compound, symmetry, case, theory, remark, result
CuGa₃As₂Te₂, P4̄m2, "Si-for-Ga substitution (Si_Ga), Wyckoff position 1d (0, 0, 0.5), growth conditions most favorable for the defect", r2SCAN+rVV10 with HSE06 band edges, -, formation energy at the VBM for charge state +1 0.23 eV; formation energy at the VBM for charge state 0 1.16 eV; formation energy at the VBM for charge state -1 2.51 eV
mercury cadmium oxide HgCdO₂, C2/m, antisite Hg on the Cd sublattice (Hg_Cd), DD-RSH-CAM, "The perfect crystal gains by a distortion that a defect or a carrier set off in another calculation, so it is probably unstable at 0 K, and these numbers are for the undistorted form", (+/0) charge transition level above the VBM 0.79 eV; (+/0) charge transition level below the CBM 2.08 eV
Cu₂MgSiS₄, I4̄2m, "Li-for-Mg substitution (Li_Mg), in the growth environment that most promotes this defect", r2SCAN with HSE06 band edges, -, formation energy at the VBM for charge state 0 0.84 eV; formation energy at the VBM for charge state -1 1.06 eV
Mg₂Pd₃Cu intermetallic, P3̄m1, "(101̄0) slab, terminated by half a plane of PdCu, with MgPd beneath", r²SCAN, -, WF 4.29 eV
zinc-blende AlAs, F-43m, O on As's site next to O on As's site, r²SCAN, -, metastable (2+/+) charge transition level above the VBM 0.44 eV
ScRh₃Ga₂ intermetallic, P3̄m1, "(112̄0) slab, ScRh₃Ga₂-terminated, with ScRh₃Ga₂ beneath", r²SCAN, -, surface formation energy 1.67 J/m^2
thallium gallium iodide TlGaI₄, P2₁/c, "(0 1 0) slab, terminated by I (out of GaI), with I, I, Ga (out of GaI), I, Tl, Tl, I, GaI, I, I, I, I, GaI and I beneath, from the bulk band edges", r2SCAN+rVV10, -, CBM depth below vacuum 3.72 eV
Rb2SiAs2, Ibam, "(130) surface, ending in Rb over As and As", r2SCAN+rVV10, -, "Rb surface-atom displacement along the outward normal, referenced to the slab center -0.04 Å"
Ni₄TiGeO₈, F4̄3m, "(3 1 1) slab, terminated by half a plane of Ni, with 4 O and Ti beneath, from the bulk band edges", r2SCAN+U, -, IP 5.92 eV
diamond-cubic Si, -, "N diffusing interstitially, 1- charge state", HSE06, -, Em (3D) 0.48 eV
SnTe₃O₈, Ia3̄, Sb-for-Sn substitution (Sb_Sn), r2SCAN with HSE06 band edges, -, "ZPL position for hole capture by a center of charge -1 3.11 eV; relaxation energy E_rel (hole capture, initial charge -1) 1.08 eV; average phonon energy for hole capture in charge state -1 67 meV; lower limit of the Huang-Rhys parameter for hole capture at q = -1 16.1; ΔEb (classical, nonradiative hole capture, q = -1) 0.96 eV; photoluminescence peak energy for radiative recombination of a valence-band hole with the defect in charge state -1 2.03 eV"
high-temperature BaGeO₃, -, As-for-Ge substitution (As_Ge), HSE06, -, (+/-) charge transition level above the VBM 3.89 eV; (+/-) charge transition level below the CBM 1.60 eV
cubic Zr₂C, Fd3̄m, "(1 1 0) slab, Zr₂C-terminated, with Zr beneath", r²SCAN, -, WF 3.19 eV
IrSiTe, P2₁/c, "(1 0 0) slab, Te-terminated, with Ir beneath", r²SCAN, -, depth of empty surface states below the conduction band minimum 0.50 eV; isotropic part of the surface stress tensor (positive for tension) 2.7 N/m
LuGa₂ intermetallic, Imma, "(0 0 1) slab, Lu-terminated, with 2 Ga beneath", r²SCAN, -, isotropic part of the surface stress tensor (positive for tension) 0.8 N/m
layered LiNbO₂, -, "(101̄1) slab, Li-terminated, with Nb beneath and, on the other side, Nb-terminated, with O beneath", r²SCAN, -, avg. surface energy γs 2.02 J/m^2; mean tensile surface stress τ (in-plane average) 1.8 N/m